Calculated properties

We ran PBEsol on rescaled r2SCAN geometries on the Mn_Rh–Mn_Rh defect pair in Rh (space group Fm-3m, no. 225) (108 atoms in the defect-free supercell) (remark: the same calculation in r2SCAN missed its lab check on indium's pairs in Cu and Ag) and found that its E_bind for the most energetically favourable geometry found (positive if bound) is -0.006 eV.